| Crystal | System | Theory | Remark | Result |
|---|---|---|---|---|
| amorphous InGaZnO4 with 6.9 OH per nm² | reaction O-SiH2(NEt2)* + H2O → O-SiH2(OH)* + HNEt2 (co-reactant's ligand exchange; following O-H* + SiH2(NEt2)2 → O-SiH2(NEt2)* + HNEt2; the grafted Si is bonded to one O of the surface), 1.16 nm² cell | ωB97M-V//r2SCAN+rVV10 | not checked against measurements; one patch of a glass that a learned potential made | reactant adsorption energy (negative if bound) -0.78 eV; overall reaction energy, from separated reactants to separated products -0.27 eV; energy of the separated products relative to the separated reactants, at the best site found -0.41 eV; E_rxn with the gaseous product still adsorbed, relative to the separated reactants -1.02 eV; desorption energy of the volatile product 0.75 eV |
| N2O adsorbed on hydroxylated β-Ga2O3(010) with 5.8 terminal OH and 5.8 bridging OH per nm² | molecular adsorption, coverage 0.73 nm⁻² | r2SCAN+rVV10 | - | sum of the net atomic Bader charges over the adsorbate -0.01 e; vacuum level shift ΔE_vac due to adsorption -0.01 eV |